Simulation summary

When SrMg2As2 (space group P-3m1) is calculated with HISS, the calculated energy gap is 2.24 eV.
We ran HSE12 on Pd13 Pt3 (space group Amm2) and found that its density of states N(E) averaged over approximately EF ± 0.4 eV is 1.104 states/eV per atom.
We ran WC on a (10-10) film of B1 Ru1 (~12 Å thick) and found that its density of states N(E) averaged over approximately EF ± 0.2 eV is 0.406 states/eV per atom.
We ran GGA-PBEsol on Fe4GaGe3 (space group R3) and found that its a-axis length is 6.483 Å and its length of lattice vector c is 8.065 Å.
We ran HSE06 hybrid DFT on RhPt2In4 (space group C2/m) and found that its average volume per atom is 20.7 Å^3/atom.
We ran BLYP on the (110) surface plane of Au5 Cu1 Sn4 (space group I4) (5.9 Å thick) (remark: doubtful: it includes the strain energy of another functional's geometry) and found that its surface formation energy is 0.26 J/m2.
We ran r2SCAN meta-GGA on substitutional selenium on the sulfur site (SeS) in As2 S1 Ti5 (space group Pbam) (1/4 substitution) and found that its a-axis length is 6.877 Å, its unit-cell parameter b is 10.17 Å, its length of lattice vector c is 3.615 Å, its mean dopant–neighbour distance over the 6 closest atoms is 2.490 Å and its change in cell volume per atom is 0.992 %.
When Cd1 Mg1 Se3 Zn1 (space group Imm2) is calculated with r²SCAN+D3(BJ), the CBM effective mass is 0.15 m_0.
We ran r2SCAN meta-GGA on the (110) surface of FeRhPdZn (space group F-43m) (6.3 Å film) and found that its electron work function is 4.65 eV.
When Mo5 Se9 Te1 (space group Cm) is calculated with r²SCAN+D3(BJ), the harmonic mean of the directional hole effective masses is 0.958 m_0.
We ran r²SCAN+rVV10+SOC on the (10-10) surface plane of Be1 S1 Te2 Zn2 (space group P63mc) (10.4 Å thick) and found that its ionisation energy is 5.21 eV.
We ran r²SCAN+SOC on the (10-10) surface plane of Rh3 Sn1 (space group P63/mmc) (4.8 Å thick) and found that its surface formation energy is 1.51 J/m2.
We ran r²SCAN+SOC on the (001) surface plane of Cu5 Pt4 (space group I4/mmm) (5.7 Å thick) and found that its density of states N(E) averaged over approximately EF ± 0.2 eV is 0.884 states/eV per atom.
We ran r2SCAN meta-GGA on the (110) surface of ScAgF4 (space group P21/c) (9.7 Å film) and found that its nearest-neighbor distance averaged over all atoms is 2.058 Å, its distance between the top and bottom atomic planes of the slab is 8.695 Å and its minimum interatomic distance is 1.958 Å.
When Cu2 Ge1 Te3 (space group Imm2) is calculated with MACE-MPA-0 (machine-learned potential), the average volume per atom is 27.8 Å^3/atom.
We ran r2SCAN meta-GGA on a neutral N interstitial in LaPt4Zn (space group F-43m) (24-atom cell, from the pure elements) and found that its formation energy is 1.75 eV.
When substitutional gallium on the tin site (GaSn) in Fe2 Mn1 N1 Sn1 (space group P4/mmm) (doped with 25% gallium) is calculated with GGA-PBEsol (remark: doubtful: a reported test of magnetic order or of stability may not show what is said of it), the total spin moment per cell is 10.98 Bohr magnetons and the largest atomic spin magnetic moment is 1.124 Bohr magnetons.
When substitutional hafnium on the vanadium site (Hf(V)) in Mo1 Nb2 V1 (space group F-43m) (1/8 substitution) is calculated with vdW-DF3-opt2, the density of states N(E) averaged over approximately EF ± 0.4 eV is 1.217 states/eV per atom.
We ran GGA-PBEsol on the (11-20) surface plane of Co7 Ir1 (space group R-3m) (3.8 Å thick) and found that its calculated energy gap is 0.00 eV.
We ran r²SCAN+D3(BJ) on a neutral S vacancy (site 4 of 8) in HfSn3S8 (space group Pm) (24-atom cell) and found that its calculated occupied-unoccupied gap is 0.000 eV.
When a neutral Zn-on-Sb antisite in Zn2BiSbO6 (space group R-3) (40-atom cell, from the pure elements) is calculated with r2SCAN meta-GGA, the formation energy is 4.02 eV.
When the (10-10) surface plane of C3 Nb1 Ti2 (space group P-3m1) (13.3 Å thick) is calculated with HSEsol, the electron work function is 4.12 eV.
We ran HSE06 hybrid DFT on the (010) surface plane of Cd2 Hg1 O3 (space group Imm2) (21.7 Å thick) (remark: doubtful: it includes the strain energy of another functional's geometry) and found that its surface formation energy is 0.76 J/m2.
When Al1 La12 Lu2 O4 Y1 (space group Pmm2) is calculated with r²SCAN+D3(BJ), the density of states N(E) averaged over approximately EF ± 0.4 eV is 0.883 states/eV per atom and the formation energy referenced to the Pmma phases of YLuLa6O2 and LuAlLa6O2 is 10.19 meV/atom.